Simulation summary

compound & space group & case & method & remark & result \\
\hline
amorphous indium gallium oxide (1:1 In:Ga) with one O replaced by F & - & O site, d(Ga–O) = 1.90, 1.92 Å and d(In–O) = 2.24 Å in the defect-free cell & r²SCAN & a learned potential made the glass; not checked against measurements; one site in one model; may include the glass's own relaxation; in a larger cell the conduction band may take its electrons & (+/-) charge transition level below the CBM -0.90 eV \\
third intermediate in the aqueous cleavage of the Si-O bond of Si(CH3)(OH)2-OSi(OH)3 (a cluster model of a low-k organosilicate) by HF with H3O⁺ & - & 3 further explicit waters, etchant at 1 mol/L, its parts already together, associative path; at this point: adduct & ωB97M-V/SMD//B3LYP-D4 & - & WBI(Si–O_leaving) 0.30; IAO partial charge of the central Si 1.85 e; net atomic charge of the leaving O from IAO population analysis -0.87 e; Si-F Wiberg bond order (new bond) 0.53 \\
α-Al$_{2}$O$_{3}$ & R-3c & $\mathrm{Ru_{i}}$ center, spin-polarized, total moment 1 μB at charge state +1 and 2 μB at charge state 0 & HSE & the spin is unsure; from an extrapolated curve; such barriers missed their lab check, and real ones can be far lower & classical e⁻ capture barrier (CCD curve crossing, q$_{initial}$ = +1) 0.01 eV \\
monoclinic ZrO2 & P21/c & N on O's site next to interstitial H, charge 0, at a 3-fold site of O, C1 symmetry, local vibrational mode: the 2nd highest of 2, a bend or wag of H across its bond to N & PBEsol at r²SCAN's lattice & - & mode frequency (harmonic) 832 cm⁻¹ \\
reaction CuCl* → Cu* + Cl* on Al-terminated θ-CuAl2(001) precovered with 4.1 CH3 per nm² & - & in-plane cell area 1.46 nm² & r²SCAN+rVV10//rev-vdW-DF2 & the same calculation in rev-vdW-DF2 missed its lab check on clean surfaces' barriers; the surface itself rearranges; an adsorbed atom has sunk below the surface; no saddle, as the path falls straight to the products & maximum energy along the proposed path relative to the separately adsorbed products 0.80 eV \\
gaseous InFBr & - & name: bromofluoroindium & ωB97M-V//ωB97X-D3(BJ) & - & In 5s character of the vertically ionized orbital 45 %; Br 4p character of the vertically ionized orbital 25 %; In 5p character of the vertically ionized orbital 14 %; F 2p character of the vertically ionized orbital 10 %; residual weight of the vertically ionized orbital after projecting out the occupied free-atom shells 6 %; root-mean-square (RMS) radius of the orbital from which the electron is removed in vertical ionization 2.0 Å \\
CH$_{3}$C(CH)OH on the (10-15) surface of ruthenium & - & - & rev-vdW-DF2 & - & nearest-neighbour C_ads–Ru_surf distance 2.02 Å; nearest-neighbour O_ads–Ru_surf distance 2.23 Å; r(C–H) within the adsorbate 1.10 Å; largest C-C bond length inside the adsorbate 1.50 Å; r(C–O) within the adsorbate 1.45 Å; r(O–H) within the adsorbate 0.98 Å \\
Heusler Ni2HfAl & Fm-3m & r2SCAN structure & PBEsol + Boltzmann transport with a constant relaxation time & the same calculation in r2SCAN missed its lab check on Hall coefficients for a constant mean free path; the mean Hall coefficient's sign depends on the scattering that is assumed & ordinary R$_{H}$ at 295 K (low-field limit, negative if electron-like) 0.167 ×10⁻¹⁰ m³/C \\
β-Si$_{3}$N$_{4}$ & - & $\mathrm{Ta_{Si}}$ center, spin-polarized, total moment 0 μB at charge state +1 and 1 μB at charge state 0 & HISS & such values missed their lab check & vertical photoluminescence energy for electron capture at charge +1 2.36 eV; vertical photoionization energy for electron emission from charge state 0 3.92 eV; vertical photoluminescence energy for hole capture at charge 0 2.70 eV; Franck-Condon photoionization energy for hole release from charge +1 4.27 eV \\
amorphous InGaZnO4 of low density (5.24 g/cm³) & - & Zn atom (neighbours O at 1.97, 2.03, 2.05 and 2.10 Å; H at 1.76 Å; nearest metal Ga at 3.12 Å; 1.76 Å from the defect) at interstitial H (charge 0; as H on metal; nearest metals Zn at 1.7 Å, Zn at 1.8 Å, In at 3.0 Å, Zn at 3.1 Å and Ga at 3.5 Å) & HSE06 on r²SCAN geometries & a learned potential made the glass; the structure isn't a minimum in HSE06; the isotropic part lacks core polarization; this form is never the stable one in HSE06 & a$_{iso}$(⁶⁷Zn) -63.4 MHz; ⁶⁷Zn hyperfine principal value (smallest in magnitude) -48.9 MHz; intermediate-magnitude ⁶⁷Zn A-tensor principal component -63.1 MHz; ⁶⁷Zn hyperfine coupling A$_{zz}$ (largest-magnitude principal value) -78.2 MHz \\
2H-MoS$_{2}$ & - & $\mathrm{Al_{i}}$ center, μ$_{i}$ = μ$_{i}$(pure element) for every species & rev-vdW-DF2 with HSE06 band edges & a lower state may be missing; not checked against measurements & defect formation energy with E$_{F}$ halfway between the VBM and CBM 1.11 eV; ground-state defect charge for E$_{F}$ − E$_{V}$ = E$_{g}$/2 1 e \\
a stack of WS2, MoS2 and WS2 (bottom to top) in AbA BcB AbA stacking & - & sites lettered from the bottom, anions in capitals, strained to a common lattice & optB86b-vdW & not checked against measurements & E$_{VBM}$ − E$_{vac}$ (top side) -5.442 eV; E$_{C}$ − E$_{vac}$,top -4.295 eV \\